rhombohedral Al3In4P7 (R3m), neutral O in an interstitial position (O(i)), 42-atom simulation cell
functional: r2SCAN0
computed max. energy gap near EF: 2.531 eV
computed E_LUMO − E_HOMO: 2.531 eV

HMnOCl (Cmc21)
functional: DD-RSH-CAM
computed max. energy gap near EF: 6.269 eV
computed E_LUMO − E_HOMO: 6.269 eV
largest atomic spin magnetic moment: 4.528 μB